Computed values

HSE06 ΔSCF on r2SCAN+rVV10 geometries gives a surface Si atom (bonded to 2 Si, and to N and Co of the adsorbate; 1.5 Å below the adsorbate-free surface's top heavy atom) beside reacted Co(CO)3(NO) (turned into C3HCoNO4 (with H from the slab, on Si)) on Si(100)-(2×1), with one OH and one H on each dimer, and every OH on the same side of the row (coverage 0.85 per nm²) (remark: its lab check passed, but had no case like this; the surface is metastable, as it has a lower form; other products may be lower) a binding energy Eb of the silicon 2p3/2 level with respect to the vacuum level of the surface without adsorbates (calibrated to one measured line) of 104.54 eV and a Si 2p3/2 core-level shift with respect to the substrate line of 0.86 eV.